Simulation summary

Q: What does r²SCAN+rVV10 give for P_Cd in Mg3CdTe4 (P-43m) (an ordered alloy)?
A: The nearest-neighbour distance d_NN of P (neighbour: Mg), charge -1 is 2.48 Å, the off-center distance of the P dopant, charge state -1 is 2.75 Å, the nearest-neighbour distance d_NN of P (neighbour: Mg), charge -2 is 2.47 Å, the off-center distance of the P dopant, charge state -2 is 2.59 Å, the nearest-neighbour distance d_NN of P (neighbour: Mg), charge -3 is 2.41 Å and the off-center distance of the P dopant, charge state -3 is 2.43 Å.